Calculated properties

## [Sn(C6H5N3)(H2O)3]²⁺ complex in water, distorted seesaw, singlet, ligand bound by 1 ring N, protonated at ring N; ligand, in any protonation state: benzotriazole
B3LYP-D4/C-PCM with no outer waters results
Sn–N(ring) distance: 2.320 Å
shortest Sn–OH2 bond length: 2.315 Å
longest Sn–O(aqua) distance: 2.485 Å

## aqueous [Sn(C2H3N3)(OH)(H2O)2]⁺ ion, distorted seesaw, singlet, ligand bound by 1 ring N, protonated at ring N; ligand, in any protonation state: 1,2,4-triazole
B3LYP-D4/C-PCM with no outer waters results
Sn–N(ring) distance: 2.382 Å
Sn–O_OH distance: 2.076 Å
shortest Sn–OH2 bond length: 2.511 Å
longest Sn–O(aqua) distance: 2.523 Å